Calculated properties

compound  space group  system  method  remark  result
Cu3Sn  Pmmn  D0a structure, axes b < c < a, in tension along [100], other stresses relaxed  DFT-PBEsol  not checked against measurements  engineering tensile strain at peak stress 10 %
WCl6 adsorbed on Si-terminated tetragonal WSi2(112) precovered with 4.8 CH3 per nm²  -  simulation cell of 1.24 nm² in the surface plane  rev-vdW-DF2  includes a transfer of charge that depends on the cell, and is probably overstated  adsorbate net charge from Bader charge analysis -0.56 e; ΔWF on adsorption 1.55 eV; largest harmonic frequency of the adsorbed species 373 1/cm
a-InGaZnO (In:Ga:Zn = 2:3:1)  -  Ga atom (bonded to 4 O at 1.83 to 1.88 Å) (the lower in coupling of 2 such), melt-quench model no. 5, without defects  LAK on r²SCAN geometries  such values missed their lab check; a learned potential made the glass  ⁷¹Ga QCC (C_Q) -15.0 MHz
aqueous conversion of [Te(C6H6O7)(OH)2(H2O)] (distorted octahedral, singlet, ligand bound by 1 alcohol O and 2 carboxyl O, protonated at carboxyl O ×2) to [Te(C6H6O7)(OH)2] (square pyramidal, singlet, ligand bound by 1 alcohol O and 2 carboxyl O, protonated at carboxyl O ×2)  -  balanced by liquid water; ligand, in any protonation state: citrate  LC-ωPBE-D3(BJ)/SMD//B3LYP-D4 with no outer waters  not checked against measurements  ΔG° at 25 °C -21.7 kJ/mol
added Zn atom in a-Ru70Ta30  -  relaxed from the largest voids, site-averaged  DFT (r2SCAN)  this method missed its lab check; a learned potential made the glass; some hops end in hardly any well; other atoms move most in some hops; single hops understate the barrier to diffusion  lowest hopping barrier (single jump) 1.39 eV
amorphous InGaO_x (In/Ga = 2/1)  -  O atom (bonded to 3 In and 1 Ga at 2.04 to 2.32 Å), melt-quench model no. 6, without defects  r²SCAN with semicore states  such values missed their lab check; a learned potential made the glass  oxygen-17 quadrupolar coupling C_Q -2.37 MHz
the intermediate in the aqueous cleavage of the Sn-N bond of Sn(OH)3-NHSn(OH)3 (a cluster model of the oxidised surface of a nitride of Sn) by HCl  -  3 further explicit waters, etchant at 1 mol/L, its parts already together, a path on which the metal first binds the new group; at this point: with the bond whole and a new group other than water on the metal  ωB97M-V/SMD//B3LYP-D4  -  Sn-N WBO (bond to leaving group) 0.52
aqueous conversion of [Ce(C6H8N3O2)(H2O)7]²⁺ (tricapped trigonal prismatic, doublet, ligand bound by 1 amine N and 1 carboxyl O, protonated at ring N) to [Ce(C6H8N3O2)(H2O)5]²⁺ (square antiprismatic, doublet, ligand bound by 1 amine N, 1 carboxyl O and 1 ring N, protonated at ring N)  -  balanced by liquid water; ligand, in any protonation state: L-histidinate  LC-ωPBE-D3(BJ)/SMD//B3LYP-D4 with no outer waters  not checked against measurements  ΔG° at 25 °C -20.5 kJ/mol
gaseous La(OEt)3⁺  -  doublet, cation of: triethoxolanthanum  ωB97X-D3(BJ)  -  zero-point energy correction 5.639 eV
amorphous GaZnO_x (Ga/Zn = 5/1)  -  O atom (bonded to 3 Ga; 3.53 Å from the defect) at an O vacancy with one H 4.0 Å away (charge +1; as H on metal; the missing O was bonded to 3 Ga; the metals nearest to the vacant site are Ga at 1.7 Å, Ga at 2.1 Å, Ga at 2.4 Å, Ga at 3.0 Å and Ga at 3.4 Å)  HSE06 on r²SCAN geometries  such values missed their lab check; a learned potential made the glass; includes a lasting rearrangement of the glass  oxygen-17 quadrupolar coupling C_Q 6.08 MHz
α-quartz SiO2  P3221  interstitial H paired with a P-on-Si substitution, spin magnetic moments of 0 and 1 μB in charge states 0 and -1, respectively  hybrid DFT (HSE06)  one charge is never the lowest (negative U); such values missed their lab check  Franck–Condon energy EFC in final charge state 0, from the ground-state geometry of initial charge state -1 2.37 eV
HCOOH* → CHOH* + O* on Mo(110) precovered with 1.7 C6H6/nm²  -  simulation cell of 1.75 nm² in the surface plane  RPBE//rev-vdW-DF2  the barrier may be too high, as the path starts above the reactants' lowest state  activation barrier relative to the adsorbed reactant 0.38 eV; reverse activation energy relative to the separately adsorbed products 1.46 eV